Crystal & Case & Theory & Remark & max. Xe depth relative to the highest host atom (positive below, negative above) [Å] & Closest-approach distance r$_{min}$ of the projectile to any carbon atom [Å] & Closest-approach distance r$_{min}$ of the projectile to any hydrogen atom [Å] & Closest-approach distance r$_{min}$ of the projectile to any oxygen atom [Å] & Closest-approach distance r$_{min}$ of the projectile to any silicon atom [Å] \\
\hline
a-SiO$_{2}$ with surface Si–CH$_{3}$ groups (4.1 nm⁻²) & one impact of a neutral 25 eV Xe atom, incident along the normal, on a line that passes 0.98 Å from H 1.2 Å above the top and 1.54 Å from H 1.4 Å above the top, slab at 0 K & r2SCAN molecular dynamics & one trajectory, not a mean; a learned potential made the glass & 3.01 & 2.39 & 2.04 & 2.55 & 2.24 \\